* diamond cubic silicon in Fd$\bar{3}$m, B$_{Si}$–C$_{i}$, charge 0, C2v symmetry, local vibrational mode: the highest of 4, mainly a stretch of C-B: HSE06 at r²SCAN's lattice ω$_{harm}$ (64-site cell, 1 k-point) 1177 cm-1
* OH-terminated α-cristobalite SiO$_{2}$(101) with 4.9 single Si-OH groups per nm², band of the O-H stretch of OH bonded to Si (one mode per cell) at the reacting site after the step O-HfCl3* + H2O → O-HfCl2(OH)* + HCl (earlier: HfCl4 binds at O-H and loses Cl as HCl), cell covering 1.6 square nanometres: r²SCAN+rVV10 (remark: such values missed their lab check in r2SCAN+rVV10; the product may have lower forms) harmonic frequency 3799 cm-1, Morse-estimated fundamental ν$_{01}$ 3611 cm-1, vibrational wavenumber in the harmonic approximation with hydrogen exchanged for deuterium 2766 cm-1
* β-Si3N4 in P63/m, Mg on Si's site next to Si on N's site, charge -2, C1 but nearly Cs symmetry, local vibrational mode: the 3rd highest of 4 found about its light atoms, mostly of atoms other than the defect's Mg: PBEsol at r²SCAN's lattice (remark: further local modes may be missing; may lie within the host's longitudinal optical band) harmonic vibrational frequency 1160 cm-1